First-principles data

Holes in BaTl2 (space group P63/mmc) was studied in r²SCAN + spin-orbit coupling (remark: The undoped crystal's own electrons and holes change the coefficient by 10 μV/K or more up to 10²⁰ per cm³ at 300 K, up to 10²⁰ at 600 K and up to 10²¹ at 900 K, and the second set's often at heavier doping and lower temperature too. Those values, of which some even have their sign reversed, hang on the overlap, and on giving electrons and holes the same relaxation time. r2SCAN can close a real gap. HSE06 gives these bands no gap), where its S (300 K, doping 1e+20 cm⁻³) equals 9 uV/K.
N-type conduction in monoclinic Ga2Ba3Sb4 (space group C2/m, No. 12) was studied in HSE06 + spin-orbit coupling, where its S (300 K, doping 1e+18 cm⁻³) equals -9 uV/K and its S (300 K, doping 1e+19 cm⁻³) equals -9 uV/K.
Holes in ZnMoO4 (space group C2/c) was studied in HSE06 + spin-orbit coupling, where its S (300 K, doping 1e+18 cm⁻³) equals 649 uV/K, its S (300 K, doping 1e+19 cm⁻³) equals 451 uV/K, its S (300 K, doping 1e+20 cm⁻³) equals 259 uV/K and its S (300 K, doping 1e+21 cm⁻³) equals 113 uV/K.
Holes in CaGaSn (space group P63/mmc) was studied in r²SCAN + spin-orbit coupling (remark: The undoped crystal's own electrons and holes change the coefficient by 10 μV/K or more up to 10²⁰ per cm³ at 300 K, up to 10²⁰ at 600 K and up to 10²¹ at 900 K, and the second set's often at heavier doping and lower temperature too. Those values, of which some even have their sign reversed, hang on the overlap, and on giving electrons and holes the same relaxation time. r2SCAN can close a real gap. HSE06 gives these bands no gap), where its S (300 K, doping 1e+20 cm⁻³) equals -9 uV/K.
Within HSE06 + spin-orbit coupling, p-type transport in rhombohedral InBi3Se6 (space group R3m, No. 160) is found to have a S (300 K, doping 1e+21 cm⁻³) of 54 uV/K.
P-type transport in orthorhombic NiNbB2 (space group Pnma, No. 62) was studied in r²SCAN + spin-orbit coupling (remark: The undoped crystal's own electrons and holes change the coefficient by 10 μV/K or more up to 10²¹ per cm³ at 300 K, up to 10²¹ at 600 K and up to 10²¹ at 900 K, and the second set's often at heavier doping and lower temperature too. Those values, of which some even have their sign reversed, hang on the overlap, and on giving electrons and holes the same relaxation time. r2SCAN can close a real gap), where its S (300 K, doping 1e+20 cm⁻³) equals -1 uV/K.
Within HSE06 + spin-orbit coupling, n-type conduction in tetragonal Pb2Mg2Ba (space group P4/nmm, No. 129) is found to have a S (300 K, doping 1e+18 cm⁻³) of -18 uV/K, a S (300 K, doping 1e+19 cm⁻³) of -18 uV/K, a S (300 K, doping 1e+20 cm⁻³) of -14 uV/K and a S (300 K, doping 1e+21 cm⁻³) of -5 uV/K.
P-type transport in tetragonal Zn3CdSe4 (space group P-4m2, No. 115) was studied in HSE06 + spin-orbit coupling, where its S (300 K, doping 1e+21 cm⁻³) equals 37 uV/K.
N-type conduction in monoclinic Sn5TeS4 (space group C2/m, No. 12) was studied in r²SCAN + spin-orbit coupling (remark: The undoped crystal's own electrons and holes change the coefficient by 10 μV/K or more up to 10¹⁹ per cm³ at 300 K, up to 10²⁰ at 600 K and up to 10²⁰ at 900 K, and the second set's often at heavier doping and lower temperature too. Those values, of which some even have their sign reversed, hang on the gap, and on giving electrons and holes the same relaxation time. r2SCAN can close a real gap. HSE06 gives these bands no gap), where its S (300 K, doping 1e+21 cm⁻³) equals -37 uV/K.
Within HSE06 + spin-orbit coupling, p-type transport in hexagonal NiWP2 (space group P63/mmc, No. 194) is found to have a S (300 K, doping 1e+18 cm⁻³) of -2 uV/K, a S (300 K, doping 1e+19 cm⁻³) of -3 uV/K, a S (300 K, doping 1e+20 cm⁻³) of -3 uV/K and a S (300 K, doping 1e+21 cm⁻³) of -4 uV/K.
N-type conduction in hexagonal Ba3CoC3N3 (space group P63/m, No. 176) was studied in HSE06 + spin-orbit coupling, where its S (300 K, doping 1e+18 cm⁻³) equals -492 uV/K, its S (300 K, doping 1e+19 cm⁻³) equals -297 uV/K, its S (300 K, doping 1e+20 cm⁻³) equals -128 uV/K and its S (300 K, doping 1e+21 cm⁻³) equals -32 uV/K.
P-type transport in Ruddlesden–Popper Sn2Ba3O7 was studied in HSE06 + spin-orbit coupling, where its S (300 K, doping 1e+18 cm⁻³) equals 738 uV/K, its S (300 K, doping 1e+19 cm⁻³) equals 540 uV/K, its S (300 K, doping 1e+20 cm⁻³) equals 343 uV/K and its S (300 K, doping 1e+21 cm⁻³) equals 154 uV/K.
Within HSE06 + spin-orbit coupling, p-type transport in trigonal Sn2Sb2Te5 (space group P-3m1, No. 164) is found to have a S (300 K, doping 1e+21 cm⁻³) of 35 uV/K.
Within HSE06 + spin-orbit coupling, electrons in marcasite FeTe2 (space group Pnnm) is found to have a S (300 K, doping 1e+18 cm⁻³) of -598 uV/K, a S (300 K, doping 1e+19 cm⁻³) of -402 uV/K, a S (300 K, doping 1e+20 cm⁻³) of -227 uV/K and a S (300 K, doping 1e+21 cm⁻³) of -122 uV/K.
Within HSE06 + spin-orbit coupling, n-type conduction in monoclinic Ti4La2O11 (space group C2/c, No. 15) (remark: The electrons are so heavy that they may hop rather than move in bands, which the calculation assumes) is found to have a S (300 K, doping 1e+21 cm⁻³) of -159 uV/K.
P-type transport in orthorhombic AuTe2I (space group Pmma, No. 51) was studied in r²SCAN + spin-orbit coupling (remark: The undoped crystal's own electrons and holes change the coefficient by 10 μV/K or more up to 10²⁰ per cm³ at 300 K, up to 10²⁰ at 600 K and up to 10²⁰ at 900 K, and the second set's often at heavier doping and lower temperature too. Those values hang on the overlap, and on giving electrons and holes the same relaxation time. r2SCAN can close a real gap. HSE06 gives these bands no gap), where its S (300 K, doping 1e+19 cm⁻³) equals 1 uV/K and its S (300 K, doping 1e+20 cm⁻³) equals 8 uV/K.